Simulation summary

Fr$_2$ZnCdI$_6$ in P$\bar{3}$m1 was studied in r2SCAN, where its harmonic average of the effective mass of holes over crystal directions equals 0.869 m_0.

AlSc$_2$In$_2$N$_5$ in Imm2 was studied in PET-OMat-S (machine-learned potential), where its lowest Γ-point phonon frequency excluding acoustic modes (imaginary reported as negative) equals -180.9 1/cm.